Calculated properties

## Cd2GeP4 [Pnma], C on P's site, site 8d at 0.04 0.52 0.67, in the growth that favours it most
r2SCAN with HSE06 band edges results
defect formation energy ΔH_D,q (q = 0, E_F = E_V): 2.67 eV
defect formation energy ΔH_D,q (q = -1, E_F = E_V): 2.71 eV

## O₃ScY [Ibca], point defect Vac_O, 16f site at (0.12, 0.11, 0.16), most favorable growth conditions for the defect
r2SCAN with HSE06 band edges results
remark: further charges may be stable
defect formation energy ΔH_D,q (q = +2, E_F = E_V): -6.92 eV
defect formation energy ΔH_D,q (q = +1, E_F = E_V): -3.68 eV
defect formation energy ΔH_D,q (q = 0, E_F = E_V): 0.50 eV
defect formation energy ΔH_D,q (q = -1, E_F = E_V): 5.58 eV